Computed values

formula  space group  system  theory  VBM depth below vacuum [eV]
gallium aluminum nitride Ga₂AlN₃  #156  (11-20) face, 9.5 Å film  GGA-PBE  5.7
Rb₃Bi intermetallic  -  (0001) thin film, about 12 Å thick, with Cs for the outermost Rb  WC  1.9
YPO4  -  (100) film, about 10 Å thick, with S for the outermost O  r²SCAN  5.7
vanadium tetrafluoride (VF₄)  -  2D sheet  PW91  7.4